DFT results

According to LDA, B2 PtAl (Pm-3m) has a density of states within about 0.4 eV of the Fermi level of 0.346 states/eV per atom.

According to v2-sregTM, the manganese iron boride MnFeB (P4/mbm) (superlattice with 1/1 periodicity) has a density of states within about 0.4 eV of the Fermi level of 0.876 states/eV per atom, a spin polarisation near the Fermi level of 5.93 % and a largest spin moment on one atom of 1.471 μB.

At the r2SCAN level, hcp Y (P63/mmc) shows a density of states within about 0.4 eV of the Fermi level of 1.640 states/eV per atom.

According to LDA, NbMoN (P4/nmm) has a density of states within about 0.4 eV of the Fermi level of 0.319 states/eV per atom.

According to rSCAN, NaCl-type InSe has a density of states within about 0.4 eV of the Fermi level of 0.435 states/eV per atom.

At the PBEsol level, intermetallic Sc4AuAg2Cd (R-3m) shows a density of states within about 0.4 eV of the Fermi level of 0.960 states/eV per atom.

According to OFR2, ordered Ti3Sn0.5Ge0.5N (Amm2) (superlattice with 1/1 periodicity) has a density of states within about 0.4 eV of the Fermi level of 0.620 states/eV per atom.

At the HSE06 level, intermetallic MgPtAl (P63/mmc) shows a density of states within about 0.4 eV of the Fermi level of 0.254 states/eV per atom.

At the r2SCAN-L level, the lanthanum yttrium carbide LaYC4 (P4/mmm) (superlattice with 1/1 periodicity) shows a density of states within about 0.4 eV of the Fermi level of 0.316 states/eV per atom.

According to HSE06, ordered YAgSi0.5Ge0.5 (P-6m2) (superlattice with 1/1 periodicity) has a density of states within about 0.4 eV of the Fermi level of 0.247 states/eV per atom.

At the PBEsol level, cubic perovskite BaNbO3 (Pm-3m) shows a density of states within about 0.4 eV of the Fermi level of 0.244 states/eV per atom.

According to r2SCAN, intermetallic SrPdAu4 (P-6m2) has a density of states within about 0.4 eV of the Fermi level of 0.268 states/eV per atom.

At the mBEEF level, intermetallic Ta2VMn (P4/mmm) shows a density of states within about 0.4 eV of the Fermi level of 0.888 states/eV per atom.

According to r2SCAN, intermetallic YSn (Cmcm) has a density of states within about 0.4 eV of the Fermi level of 0.507 states/eV per atom.

At the LDA level, intermetallic CaCu2Sn2 (C2/m) shows a density of states within about 0.4 eV of the Fermi level of 0.369 states/eV per atom.

According to r2SCAN+SOC, MnAsTe2 (R-3m) (superlattice with 1/1 periodicity) has a density of states within about 0.4 eV of the Fermi level of 0.609 states/eV per atom, a largest spin moment on one atom of 4.144 μB and a largest orbital moment on one atom, in size of 0.027 μB.

At the r2SCAN level, the nickel iridium germanide NiIrGe2 (P21/c) (superlattice with 2/2 periodicity) shows a density of states within about 0.4 eV of the Fermi level of 0.305 states/eV per atom.

According to r2SCAN, RuPt4Au (Amm2) has a density of states within about 0.4 eV of the Fermi level of 1.322 states/eV per atom.

According to r2SCAN, the tantalum iron phosphide Ta4FeP (P4/mcc) has a density of states within about 0.4 eV of the Fermi level of 0.751 states/eV per atom.

According to HISS, CaRhGeN (P4/nmm) has a density of states within about 0.4 eV of the Fermi level of 0.164 states/eV per atom.

At the r2SCAN level, MnRuAs2P2 (P2/m) (superlattice with 1/1 periodicity) shows a density of states within about 0.4 eV of the Fermi level of 0.289 states/eV per atom and a spin polarisation near the Fermi level of -35.79 %.

According to HISS, intermetallic LaCuAu2 (Cmcm) has a density of states within about 0.4 eV of the Fermi level of 0.383 states/eV per atom.

At the rev-vdW-DF2 level, La2Rh2B2CN (P4mm) (1 + 1 superlattice) shows a density of states within about 0.4 eV of the Fermi level of 0.348 states/eV per atom.

According to PBEsol, BaCa2Zn2CdIn (R-3m) (superlattice with 2/2 periodicity) has a density of states within about 0.4 eV of the Fermi level of 0.673 states/eV per atom.